Calculated properties

We ran DFT (PBEsol) on SrCaPtAl (R3m, #160) and found that its electrical resistivity at 300 K is 34.2 μΩ cm. When ZrIn2Zn (I4/mmm, #139) is calculated with DFT (PBEsol), the electrical resistivity at 300 K is 28.9 μΩ cm. We ran DFT (PBEsol) on ruthenium monosilicide (RuSi) (P2_1/c, #14) and found that its electrical resistivity at 300 K is 42.7 μΩ cm. When Ti4SnN2O (P-6m2) is calculated with DFT (PBEsol), the electrical resistivity at 300 K is 27.6 μΩ cm. We ran DFT (PBEsol) on Pt3Au5 (R-3m, #166) and found that its electrical resistivity at 300 K is 4.3 μΩ cm. We ran r2SCAN meta-GGA on Zr2SnN (R3m, #160) and found that its electrical resistivity at 300 K is 19.1 μΩ cm. We ran r2SCAN meta-GGA on TiHfZr2 (P4/mmm, #123) and found that its electrical resistivity at 300 K is 42.4 μΩ cm. We ran DFT (PBEsol) on Nb3Mo3CuAl (R3) (remark: doubtful) and found that its electrical resistivity at 300 K is 147.8 μΩ cm. When Ga3NAs2 (P3m1, #156) is calculated with DFT (PBEsol) (remark: doubtful), the electrical resistivity at 300 K is 90.9 μΩ cm. We ran r2SCAN meta-GGA on ScNi6P4 (P-6m2) and found that its electrical resistivity at 300 K is 34.7 μΩ cm. We ran DFT (PBEsol) on Hf2TaNbC4 (Cmmm, #65) and found that its electrical resistivity at 300 K is 17.1 μΩ cm. When MoV2N (C2/m, #12) is calculated with DFT (PBEsol), the electrical resistivity at 300 K is 25.2 μΩ cm.